DFT results

formula, space group, case, method, "nearest-neighbour distance dNN of Rh (neighbour: As), charge -2 [Å]", Rh dopant offset from the lattice site at q = -2 [Å]
ordered Ga0.875Al0.125As, F-43m, "Rh dopant on an Al site (Rh(Al)), chemically ordered alloy", hybrid DFT (HSE06), 2.40, 0.13